Calculated properties

Ta3TiC4 (I4/mmm), (100) surface, 4.4 Å film | GGA-PBEsol | density of states within about 0.2 eV of the Fermi level: 0.451 states/eV per atom